Computed values

crystal & space group & case & method & result \\
\hline
ZnHgSSe & R3m & (11$\bar{2}$0)-oriented surface, 4.1 Å thick layer & PBE0@PBE & ionization energy 6.74 eV \\
AlBN$_{2}$ & P3m1 & (11$\bar{2}$0)-oriented surface, 10.0 Å thick layer & HSEsol & theoretical band gap 3.83 eV \\